Crystal  Method  Remark  Thermodynamic threshold (T = 0 K) [eV]
electron-impact cracking of ZrH<sub>3</sub>Cl gas to ZrH<sub>2</sub>Cl⁺ + H + 2e⁻  PBE0-D3(BJ)//ωB97X-D3(BJ)  not checked against measurements  10.40
appearance of F⁺ from gaseous IrF<sub>2</sub>(NH<sub>2</sub>) under electron impact (co-products: IrF(NH<sub>2</sub>) + 2 e⁻)  PBE0-D3(BJ)//ωB97X-D3(BJ)  not checked against measurements; a ground state's spin is unsure  21.20
the gas-phase dissociative ionization e⁻ + RuCp(SiH3)(CO) → RuCp(CO)⁺ + SiH3 + 2 e⁻  PBE0-D3(BJ)//ωB97X-D3(BJ)  not checked against measurements  9.90
electron-impact dissociative attachment of TiH<sub>3</sub>Cl gas forming TiH<sub>2</sub>Cl and H⁻  PBE0-D3(BJ)//ωB97X-D3(BJ)  not checked against measurements  1.58